{"compound": "Ba2HfO4", "space_group": "I4/mmm, #139", "system": "K_{Ba}", "method": "DFT-HSE06", "remark": "further charges may be stable", "(+/-) level relative to the valence band maximum [eV]": 0.55, "(+/-) level's depth below the conduction band minimum [eV]": 4.30}
{"compound": "Cu2MgIn2S5 (20-1) surface", "space_group": "Cm, #8", "system": "terminated by half a layer of Cu over S, from the bulk band edges", "method": "DFT-r2SCAN", "IP [eV]": 5.68}
{"compound": "CuFeCr4S8", "space_group": "F-43m", "system": "(311) surface, ending in 2 S (out of 3 S) over S and Fe, from the bulk band edges", "method": "DFT-r2SCAN", "IP [eV]": 5.67}
{"compound": "TiCr3Al2C2 (0001) surface", "space_group": "P3m1, #156", "system": "terminated by Al over Cr and C and, on the other side, terminated by Ti over C", "method": "DFT-r2SCAN", "mean surface energy γ [J/m²]": 2.34, "mean tensile surface stress τ (in-plane average) [N/m]": 1.3}